First-principles data

crystal	symmetry	case	theory	N(E) within ~0.4 eV of E_F [states/eV per atom]
Co8MoW2Nb	No. 156	neutral Mo on the W site (Mo_W) (next to 12 Co, 1 Mo and 3 W), 36 atoms per supercell	PBEsol	1.496